gas-phase reaction MoBr4 + SiH4 → MoHBr3 + SiH3Br / CCSD(T)//PBE0-D3(BJ) (remark: not checked against measurements) / ΔrH(298 K) 33.7 kJ/mol
interstitial H near the interface of amorphous SiO2 on amorphous InGaZnO4 (model 2), 0.4 Å into the amorphous SiO2 from interface 2, bonded to 1 O at charge +1, bonded to 1 Zn at charge -1 / HSE06 hybrid DFT (remark: one site in one model; one charge is only metastable; the H stays a proton, with its electrons on the stack's own atoms; its depth differs with its charge; this method missed its lab check) / +1/0 trap level above the valence band edge of amorphous InGaZnO4 4.62 eV / trap depth below the conduction band of amorphous InGaZnO4, +1/0 transition -2.00 eV / +1/0 trap level above the valence band edge of amorphous SiO2 5.37 eV / trap depth below the conduction band of amorphous SiO2, +1/0 transition 2.10 eV
barium-doped ZrO2, monoclinic P21/c polymorph, 3.12% cation-site substitution, 1.56% of O sites vacant as compensation, zero external stress, random alloy modelled by one Zr31BaO63 SQS / r2SCAN+rVV10 / mean q_B(Ba) 1.54 e / mean q_B(Zr) 2.68 e / mean q_B(O) -1.34 e
clean molybdenum (110) surface, full inhibitor layer of HCOOH (bound by HCOOH → CHO2* + ½ H2), 1.54 nm² surface unit cell, packing density 7.2 molecules/nm² / r2SCAN+rVV10 (remark: the full layer is bonded otherwise than a lone molecule) / largest pinhole diameter after desorption of the least strongly bound molecule 2.1 Å / van der Waals surface coverage 0.95 / maximum gap diameter, d_max 0.6 Å / average elevation of the molecules' outermost atoms above the surface 3.8 Å
amorphous HfO2 with a surface OH density of 6.7 nm⁻², F atom (bonded to C; one of 2 alike) of intact adsorbed CHF3, 0.84 nm⁻² coverage / r2SCAN+rVV10 (remark: one small patch, and a learned potential made the glass) / bond distance R(F–C) 1.34 Å / z − z(top heavy atom of the adsorbate-free surface) 0.2 Å
oxygen vacancy near the a-Al2O3/a-InGaZn4O7 interface, 0.2 Å into the amorphous InGaZn4O7 from interface 2, total charge +1, reaction: H in the O vacancy → the vacancy + H on a nearby anion / r2SCAN + transition-state theory with a kT/h prefactor (remark: one path at one site in one model; may include a change elsewhere in the stack; not checked against measurements) / log10 k_f (k_f in s⁻¹, ZPE-corrected) at 125 °C -4.7 / log10 k_f (k_f in s⁻¹, ZPE-corrected) at 400 °C 2.7
Y4Co3Ga16 in P4/mmm, tetragonal, crystal structure from r2SCAN / DFT (PBEsol) / ballistic conductance per unit area across the (001) plane 0.107 ×10¹⁵ S/m² / ballistic conductance per unit area across the (100) plane 0.232 ×10¹⁵ S/m² / ballistic conductance per unit area across the (110) plane 0.224 ×10¹⁵ S/m² / ballistic conductance per unit area across the (101) plane 0.214 ×10¹⁵ S/m² / ballistic conductance per unit area across the (111) plane 0.213 ×10¹⁵ S/m²
O vacancy near the SiO2/4H-SiC(11-20) interface, 0.0 Å into the amorphous SiO2 from interface 1, total charge 0, reaction: Si-Si + H2 → Si-H + H-Si / r2SCAN meta-GGA (remark: one path at one site in one model; may include a change elsewhere in the stack; the reactants have a lower arrangement; only H's modes are counted; not checked against measurements) / ZPE correction to E_a,fwd with ordinary hydrogen (protium) 0.008 eV / ΔZPE of the forward barrier for D 0.006 eV / zero-point energy correction to the reverse barrier for hydrogen -0.115 eV / zero-point correction to the reverse barrier with deuterium -0.081 eV / reaction ZPE change, products minus reactants, with ¹H 0.123 eV / change in reaction energy due to zero-point energy, deuterated 0.087 eV
clean tungsten (110) surface, reaction AlEt3 → C6H14Al* + H* (by C-H scission; AlEt3 = triethylaluminium) at a full inhibitor layer of (dimethylamino)trimethylsilane (bound by SiMe3(NMe2) → SiC5H14N* + ½ H2; 2.0 per nm²), simulation cell cross-section 1.48 nm² / optB88-vdW//r2SCAN+rVV10 (remark: not checked against measurements; the top may be a constrained point on the way into the layer) / E_TS relative to the separated reactants -0.07 eV / inhibitor-induced shift in transition-state energy (inhibited minus uninhibited surface, each at its best site) 1.67 eV
P21/c-phase Hf0.5Zr0.5O2 doped with tin (6.25% of cations) and containing uncompensated oxygen vacancies (1.56% of oxygen sites), zero external stress, random alloy modelled by one Hf15Zr15Sn2O63 SQS / r2SCAN+rVV10 / density 7.936 g/cm3 / effective polar phonon wavenumber 340 1/cm
the gas-phase ion-pair formation e⁻ + MoOF2 → MoOF⁺ + F⁻ + e⁻ / CCSD(T)//ωB97X-D3(BJ) (remark: not checked against measurements; some of this molecule's thresholds have a large triples correction) / thermochemical onset at 0 K 10.70 eV
Ir_4 cluster adsorbed on Co(0001) / RPBE (remark: the same calculation in r2SCAN+rVV10 missed its lab check; reactions weren't searched for, so a lower one may exist) / relative energy of the surface-bond-cleaving geometry versus the lowest-lying intact geometry -0.05 eV
α-cristobalite SiO2(101) with 4.9 single silanols per nm², gain peak (mostly the symmetric C-H stretch of CH3 bonded to N; the higher in wavenumber of 2 such) in the infrared difference spectrum (after less before, reacting groups only, field normal to the surface, 20 cm-1 line width) of the step O-H* + SiMe2(NMe2)2 → O-SiMe(NMe2)2* + CH4, 1.6 nm² cell / r2SCAN+rVV10 (remark: not checked against measurements; the product may have lower forms) / IR intensity gain per cell, expressed as a single line of equal peak height 23 km/mol
Ge-doped polar orthorhombic ZrO2 (Pca2₁) with Ge on 6.25% of cation sites, (111) thin film under +2% epitaxial strain, equal biaxial, one Zr30Ge2O64 SQS supercell, single-domain, Cartesian 1 along the longest lattice vector of the polar cell, 3 along +P with fluorite as the zero of polarization / r2SCAN meta-GGA (remark: not checked against measurements; the polar phase is strongly distorted) / piezoelectric constant e33 -2.18 C/m2 / piezoelectric constant e31 -3.36 C/m2 / piezoelectric constant e32 -2.56 C/m2 / piezoelectric constant e15 -0.52 C/m2 / piezoelectric constant e24 1.03 C/m2
Os in P63/mmc, hexagonal, Pd substituting for Os at the I2 intrinsic stacking fault on (0001) / PBEsol on r2SCAN geometries (remark: not checked against measurements; the reference site may not be converged) / segregation energy at the site closest to the fault plane (negative = bound) -0.473 eV
a free-standing (110) film of 4 cation layers cut from rutile (P42/mnm) SnO2, 2×1 cell, with 2 × (O replaced by NH) on each face per 43 Å² cell / r2SCAN+rVV10 (remark: not checked against measurements) / surface formation energy (mean of both faces, relative to the crystal and free NH3 and H2O at 0 K) 1.7 J/m² / energy relative to the bulk rutile (P42/mnm) phase and free NH3 and H2O at 0 K 568.5 meV per cation / energy of reaction of the bare film with NH3 to release H2O, per O replaced by NH (exothermic if negative) 0.241 eV